DFT results

With DFT (PBEsol), we obtain for RhCaO3 in Cmcm a magnetic moment of 0.19 μB per atom.